First-principles data

Te2W [P-6m2]
functional: r²SCAN+rVV10
electron effective mass: 0.51 mₑ